* WC (tungsten carbide) (No. 187), V_W–O complex, O next to 5 W and 1 C, host C displaced off the lattice sites: r²SCAN shortest O-W distance 2.16 Å, shortest O-C distance 2.75 Å, distance of O from the nearest ideal C site (a vacated one) 0.08 Å, distance of O from the nearest vacated W site 2.3 Å